DFT results

Na3H2F (space group P-3m1) was studied in vdW-DF-cx (remark: without LO-TO splitting), where its top zone-centre optical mode equals 919 cm⁻¹.

Within PET-OMat-S (machine-learned potential), Ga<sub>4</sub>Al<sub>2</sub>N<sub>3</sub>As<sub>3</sub> (space group P-4m2) (remark: without LO-TO splitting) is found to have a top zone-centre optical mode of 503 cm⁻¹.

Cs<sub>2</sub>RbAsF<sub>6</sub> (space group Fm-3m) (+1.6% uniaxial strain along [110], other dimensions held) was studied in HSE06 hybrid DFT (remark: without LO-TO splitting), where its top zone-centre optical mode equals 473 cm⁻¹.

Bi<sub>2</sub>OS<sub>2</sub> (space group P4/nmm) (+3% biaxial strain in the (110) plane, other dimensions held) was studied in HSE06+D3 (remark: without LO-TO splitting), where its top zone-centre optical mode equals 481 cm⁻¹.

ScZr<sub>2</sub>Al (space group I-4m2) was studied in PET-OMAD-S (machine-learned potential) (remark: without LO-TO splitting), where its top zone-centre optical mode equals 265 cm⁻¹.

Within rVV10, Se<sub>4</sub>O<sub>9</sub> (space group R-3) (-1% biaxial strain in the (0001) plane) (remark: without LO-TO splitting) is found to have a top zone-centre optical mode of 715 cm⁻¹.

Within AM05, FrRbAg<sub>2</sub>Te<sub>2</sub> (space group P-3m1) (at 3 GPa) (remark: without LO-TO splitting) is found to have a top zone-centre optical mode of 157 cm⁻¹.

SrBO3 (space group P1) was studied in r2SCAN meta-GGA (remark: without LO-TO splitting), where its top zone-centre optical mode equals 1439 cm⁻¹.

CuHg<sub>2</sub>BS<sub>4</sub> (space group I-4) (+0.75% uniaxial strain along [100]) was studied in PET-OMat-S (machine-learned potential) (remark: without LO-TO splitting), where its top zone-centre optical mode equals 584 cm⁻¹.

Ga<sub>2</sub>Al<sub>3</sub>N<sub>3</sub>P<sub>2</sub> (space group R3m) (at 5 GPa) was studied in r2SCAN meta-GGA (remark: without LO-TO splitting), where its top zone-centre optical mode equals 755 cm⁻¹.

Li<sub>2</sub>BiSbO<sub>4</sub> (space group P2/m) was studied in r2SCAN meta-GGA (remark: without LO-TO splitting), where its top zone-centre optical mode equals 443 cm⁻¹.

NbO (space group Pm-3m) (+0.5% uniaxial strain along [111]) was studied in PET-OMat-S (machine-learned potential) (remark: without LO-TO splitting), where its top zone-centre optical mode equals 496 cm⁻¹.